DFT results

We ran r2SCAN+rVV10 on a single Mo adatom on the Cu(111) surface alloy with 25 at.% Pt in the outermost layer (remark: this method missed its lab check on metal adatoms; the added element's arrangement is assumed) and found that its adsorption energy from the free atom (negative if bound) is -2.690 eV.

We ran r2SCAN+rVV10 on a single Mo adatom on Ru(0001) with Ta in a quarter of its top layer (remark: this method missed its lab check on metal adatoms; the added element's arrangement is assumed) and found that its adsorption energy from the free atom (negative if bound) is -5.522 eV.